Relaxed structures from a DFT study of the reaction OH* → H* + O* on Si-terminated Mo3Si(110) precovered with 17.7 O per nm²

They can include metastable forms and reference structures, such as a clean host or a free molecule. Learned potentials proposed many of the starting structures, and made any amorphous part.

A slab (Mo48O24Si24), relaxed in rev-vdW-DF2 with the first 32 atoms held:
96
Lattice="11.9807 0 0 -3.9936 11.2955 0 0 0 22.5" pbc="T T F"
Si 5.99 0 6
Si 9.984 1.412 6
Si 1.997 2.824 6
Si 5.99 4.236 6
Si -1.997 5.648 6
Si 1.997 7.06 6
Si 5.99 8.472 6
Si -1.997 9.884 6
Mo 0.499 0.706 6.865
Mo 3.494 0.706 6.865
Mo -0.499 3.53 6.865
Mo 8.486 3.53 6.865
Mo 4.493 6.354 6.865
Mo 7.488 6.354 6.865
Mo 0.499 9.178 6.865
Mo 3.494 9.178 6.865
Mo 7.987 0.706 7.729
Mo 5.99 2.118 7.729
Mo 3.994 3.53 7.729
Mo 1.997 4.942 7.729
Mo 0 6.354 7.729
Mo -1.997 7.766 7.729
Mo 7.987 9.178 7.729
Mo 5.99 10.589 7.729
Mo 1.498 2.118 8.594
Mo 10.483 2.118 8.594
Mo 6.489 4.942 8.594
Mo 9.485 4.942 8.594
Mo 2.496 7.766 8.594
Mo 5.491 7.766 8.594
Mo -1.498 10.589 8.594
Mo 1.498 10.589 8.594
Si 11.964 0.038 9.423
Si 8.021 2.832 9.372
Si -0.009 4.284 9.358
Si 7.987 7.05 9.443
Si 3.993 9.972 9.367
Si 4.029 1.415 9.483
Si 4.038 5.578 9.465
Si -0.011 8.489 9.497
Mo 6.456 9.268 10.288
Mo 6.583 0.755 10.361
Mo 5.449 3.464 10.444
Mo 2.493 3.588 10.362
Mo 1.491 6.287 10.366
Mo -2.498 9.06 10.407
Mo 9.449 0.653 10.496
Mo -1.452 6.383 10.588
Mo 3.973 7.743 10.909
Mo 0.041 2.198 10.958
Mo 7.899 4.975 11.049
Mo 2.094 0.662 11.143
Mo 10.036 3.499 11.059
Mo 2.033 9.147 11.056
Mo 6.041 6.374 11.378
Mo 0.121 10.725 11.425
O 7.849 9.367 11.703
Mo 7.781 2.343 11.948
O 5.096 9.152 11.901
Mo 3.444 5.062 12.08
Mo -0.188 7.924 12.17
Mo 7.319 11.217 12.195
Mo 4.407 2.166 12.311
O -1.343 5.031 12.315
Mo 8.584 7.659 12.418
Mo 0.731 5.367 12.486
Si 6.681 0.186 12.885
Si 1.56 2.652 12.94
O 9.732 2.66 12.973
O 7.621 4.196 13.025
Si -2.071 10.156 12.999
O -0.018 1.648 13.091
Si 5.984 4.059 13.085
O 6.63 7.578 13.128
O 1.713 8.554 13.084
O 5.048 0.355 13.17
O 5.243 5.511 13.161
Si 2.997 7.516 13.228
O -0.491 9.705 13.199
O 3.023 3.276 13.416
Si 5.522 8.761 13.456
O 2.357 6.017 13.622
Mo 9.274 0.62 13.717
O 7.471 1.543 13.747
O 3.817 10.552 13.678
Si -1.662 5.631 13.93
O 8.959 6.444 13.905
O -0.316 6.601 13.869
O -2.978 9.112 13.853
O 6.291 10.164 13.942
O 5.336 2.898 13.984
O 0.579 3.59 14.033
Si 10.961 2.872 14.184
O 4.237 8.041 14.213
O 10.361 4.303 14.852
O 10.357 1.568 15.041
